| crystal | symmetry | case | functional | remark | net magnetization [Bohr magnetons per atom] | measured |
|---|---|---|---|---|---|---|
| B2 HgMn | - | +1% uniaxial strain along [001] | LDA (VWN) | - | 0.00 | - |
| TaCrN2 | P4/mmm | +4.5% biaxial strain in the (001) plane | LDA | - | 0.62 | - |
| fcc cobalt | - | - | r2SCAN | - | 1.85 | saturation moment per atom = 1.75 μB (fcc, 0 K) |
| hexagonal CoCu | P-6m2, no. 187 | +0.75% biaxial strain in the (10-10) plane | LDA | - | 0.72 | - |
| tetragonal MnFeNi6 | P4/mmm, no. 123 | +2% biaxial strain in the (001) plane, other dimensions held | PBE | - | 1.25 | - |
| tetragonal GdGaBi2 | I-42d, no. 122 | - | PBE+U | - | 0.00 | - |
| orthorhombic FeCoPdAu | Pmmm, no. 47 | - | PBE | - | 1.29 | - |
| trigonal CoAg2Al | P3m1, no. 156 | - | LDA | doubtful | 0.28 | - |
| hexagonal Eu2AgCuSb2 | P-6m2, no. 187 | - | PBE | - | 2.34 | - |
| PtMnSb | I-4m2 | - | LDA | not the ground state | 0.00 | PtMnSb (C1_b half-Heusler, F-43m): saturation moment per atom = 1.33 μB |
| VHI | P63/mmc | at 6 GPa | PBE | - | 1.00 | - |
| rhombohedral CoPd | R-3m, no. 166 | +1.5% biaxial strain in the (10-10) plane | PBE | - | 1.10 | unstrained CoPd (Fm-3m): saturation moment per atom = 1.16 μB (extrapolated to 0 K and infinite field, magnetic induction) |